DFT results

Crystal  Space group  Case  Functional  Remark  Result
gas-phase reaction SiI3OCH(CH2N(CH3)2)(CH3) → SiIOCH(CH2N(CH3)2)(CH3) + I2  -  -  r2SCAN-D4//PBE0-D3(BJ)  not checked against measurements  298 K enthalpy of reaction 224.3 kJ/mol
interstitial Co atom in amorphous hydrogenated silicon nitride, a-SiN:H, containing 20 at.% H  -  lowest-energy site per supercell, averaged over supercells  PBEsol on r2SCAN geometries  not checked against measurements; the glass is a bond-switching model; the guest binds to a flaw of the glass in some cells; this method may prefer other sites; charge or spin leaves the guest in some cells; inside a band  E(+2/+3) - E_VBM -0.67 eV
cyclo[C(CH2CH3)(SiCl2)CHCHCHCH] adsorbate on the Si-terminated (111) surface of NiSi2  -  -  r2SCAN+rVV10//rev-vdW-DF2  the same calculation in rev-vdW-DF2 missed its lab check  ΔE_form (ref. CH4(g), SiH4(g), HCl(g), H2(g)) 4.75 eV
isolated system of one neutral oxygen atom and one neutral germanium atom  -  most stable electronic state found, E = 0 for the dissociated atoms  scalar-relativistic MP2  not checked against measurements  interaction potential at an internuclear distance of 1 Å 30.28 eV; interaction potential at an internuclear distance of 1.1 Å 13.28 eV; interaction potential at an internuclear distance of 1.2 Å 3.254 eV; interaction potential at an internuclear distance of 1.3 Å -2.430 eV; interaction potential at an internuclear distance of 1.4 Å -5.463 eV
indium antimonide  F-43m  slip by 1/2[1-10] on (111), shuffle set, 2% biaxial compressive strain in the slip plane  DFT-r2SCAN  not checked against measurements  unstable stacking-fault energy, relaxed only along the normal 695 mJ/m²; normalized displacement at the GSFE curve maximum, with atoms relaxed only normal to the fault plane 0.5; peak restoring shear stress from the GSFE curve, normal-only relaxation 5.26 GPa
a-InGaZnO4 model prepared by cooling at 3 K/ps  -  O vacancy (charge +1; the missing O was bonded to 1 In, 1 Ga and 2 Zn; nearest metals Ga at 1.9 Å, Zn at 2.0 Å, Zn at 2.3 Å, In at 2.5 Å and Zn at 3.0 Å)  DFT-r2SCAN  not checked against measurements; a learned potential made the glass; this form is never the stable one in HSE06  square root of the second central moment of the full EPR spectrum due to In, Ga and H hyperfine interactions 58.3 mT; RMS field spread σB of the whole In, Ga and H EPR hyperfine pattern about its center of gravity (largest single-nucleus contribution excluded) 22.6 mT; normalized participation ratio of the spin density (~170-atom cell) 0.053
gaseous MoOS2  -  name: oxodisulfidomolybdenum  ωB97M-V without VV10//ωB97X-D3(BJ)  -  magnitude of the dipole moment 3.67 D
HF/Y2O3(111) (bixbyite phase, coverage 4.6 nm⁻², clean starting surface)  -  removal of one surface atom as H2O(g), in-plane supercell area: 1.94 nm2  RPBE//r2SCAN+rVV10  not checked against measurements; a rebuilt layer, which a real surface needn't reach; an upper bound  energy of removal at the most favourable site found, using surface ligands where any are needed 1.14 eV
amorphous In-Zn-O with In:Zn = 5:1  -  In atom (bonded to 5 O at 2.03 to 2.43 Å), defect-free, melt-quenched sample 1  DFT-r2SCAN  such values missed their lab check, which had only other elements; a learned potential made the glass  indium-115 quadrupolar coupling C_Q 235 MHz; quadrupolar asymmetry parameter ηQ 0.79
free-standing (010) slab of monoclinic (P21/c) HfO2 with 3 cation layers  -  nothing adsorbed on either face  r2SCAN+rVV10  not checked against measurements; it may have no barrier to the lower form; only metastable  mean surface M–(μ_2-O) bond distance 2.01 Å; avg. Bader charge of surface O (CN = 2) -1.26 e; mean surface M–(μ_3-O) bond distance 2.17 Å; avg. Bader charge of surface O (CN = 3) -1.32 e
a-Si3N4 slab terminated by NH2 (4.3 nm⁻²) and NH (4.3 nm⁻²)  -  methoxo(methyl)bis(methylcyclopentadienyl)hafnium adsorbed, supercell area 1.16 nm², p_gas = 10 Pa  transition-state theory on rev-vdW-DF2//r2SCAN+rVV10  not checked against measurements; one patch of a glass that a learned potential made; the slab has a lower form  log10(θ) at adsorption-desorption equilibrium for the intact molecule, 250 °C, reactions ignored -7.9
amorphous In-Ga-O with In:Ga = 1:1  -  O atom (bonded to 2 In and 1 Ga; 3.34 Å from the defect) at an O vacancy (charge +2; the missing O was bonded to 2 In and 1 Ga; nearest metals In at 2.1 Å, In at 2.4 Å, Ga at 2.6 Å, Ga at 3.6 Å and In at 3.7 Å)  LAK on r2SCAN geometries  such values missed their lab check; a learned potential made the glass; includes a lasting rearrangement of the glass  ¹⁷O quadrupolar coupling constant C_Q 3.67 MHz
Ru2NbAl  Fm-3m  -  RPBE  not checked against measurements; it has a gap in HSE06, so may be no metal  resistivity–mean free path product, constant-λ approximation 122 ×10⁻¹⁶ Ω m²
N on O's site in amorphous In-Ga-Zn oxide (In:Ga:Zn = 10:1:1)  -  at an O site originally bonded to Ga at 1.83 Å, Zn at 1.94 Å, In at 2.13 Å  DFT-HSE06  a learned potential made the glass; not checked against measurements, and a related check on crystals missed; the RPA puts such levels lower in energy; one site in one model; may include the glass's own relaxation  E_CBM - E(-1/+1) 0.16 eV
Cl atom elimination from BOCl2 upon gas-phase electron capture to leave the BOCl⁻ anion  -  -  CCSD(T)//ωB97X-D3(BJ)  not checked against measurements  minimum energy thermochemically required for the reaction at 0 K 0.82 eV
free-standing (-111) slab of monoclinic (P21/c) Hf0.5Zr0.5O2 with 5 cation layers  -  alternating Hf/Zr atomic layers, clean surfaces  r2SCAN+rVV10  not checked against measurements; the k-mesh can miss a band edge  electron affinity E_vac − EC (bulk EC, avg. of both faces) 2.95 eV
cubic SiC (3C, F-43m) with 6.25% of the silicon atoms replaced by tin (3.0×10²¹ cm⁻³)  -  neutral dopants on a regular lattice, r2SCAN cell of the dopant-free crystal, SOC off  DFT-r2SCAN  not checked against measurements  ratio of free-carrier concentration in the host bands to dopant concentration 0.00
aqueous-phase conversion of [NbO(OH)3(H2O)2] to [NbOCl(OH)2(H2O)2] with uptake of Cl⁻ and H⁺ and release of H2O  -  -  LC-ωPBE-D3(BJ)/SMD//B3LYP-D4 with no outer waters and a literature proton hydration energy  not checked against measurements, and ωB97M-V/SMD's mean absolute error on binding constants is 8.1 log units  log_10 K (25 °C) 10.1
AgHf2  I4/mmm  r2SCAN-optimized geometry  HSE06 + Boltzmann transport with a constant relaxation time  the same calculation in r2SCAN missed its lab check on Hall coefficients for a constant mean free path  ordinary RH at 295 K (H ∥ a, low-field limit, negative if electron-like) 7.54 ×10⁻¹⁰ m³/C; low-field ordinary RH (295 K, H ∥ c) 2.23 ×10⁻¹⁰ m³/C; ordinary ⟨RH⟩ (295 K, B → 0, orientation average) 5.77 ×10⁻¹⁰ m³/C
cubic gallium arsenide  -  substitutional Er on the Ga site, charge-neutral  DFT-PBEsol  from a small supercell, whose images affect the defect strongly  erbium–arsenic distance for the 4 closest arsenic neighbors 2.68 Å; stretching force constant between erbium and each of its 4 nearest arsenic atoms 7.4 eV/Å²
polar orthorhombic (Pca21) ZrO2 with Sr on 3.12% of the cation sites and compensating vacancies on 1.56% of the O sites  -  (001) film, +2% biaxial strain, Zr31SrO63 SQS cell, single domain, axis 1 = long axis, axis 3 ∥ P (fluorite reference)  DFT-r2SCAN  not checked against measurements  piezoelectric tensor component e33 -2.08 C/m2; piezoelectric tensor component e31 -3.36 C/m2; piezoelectric tensor component e32 -2.39 C/m2; piezoelectric tensor component e15 -0.66 C/m2; piezoelectric tensor component e24 0.45 C/m2
alpha-Al2O3  R-3c  In on Al's site  DD-RSH-CAM  this charge state isn't settled  nearest-neighbour In–O distance, charge state +2 1.92 Å; In displacement from the ideal lattice site, charge state +2 0.33 Å; nearest-neighbour In–O distance, charge state +1 2.00 Å; In displacement from the ideal lattice site, charge state +1 0.16 Å; nearest-neighbour In–O distance, charge state 0 2.01 Å; In displacement from the ideal lattice site, charge state 0 0.14 Å
gaseous Ga(py)Cl3  -  from the crystal with space group P21/c, 4 formula units per primitive cell  rev-vdW-DF2  -  net dipole moment 9.02 D; d_avg(Ga–Cl) 2.166 Å; d_avg(Ga–N) 2.050 Å
polar orthorhombic (Pca21) HfO2 with uncompensated vacancies on 4.69% of the O sites  -  stress-free, Hf32O61 cell, uniform polarization reversal with oxygen crossing the cation planes, through Pbcm  r2SCAN+rVV10  not checked against measurements  energy barrier to polarisation reversal, ΔEb 131.8 meV per formula unit; ΔE between final and initial polarization states, E_final − E_initial, with dopants kept on their original sites 0.1 meV per formula unit; ½ΔP on switching, c-axis component 66.2 μC/cm²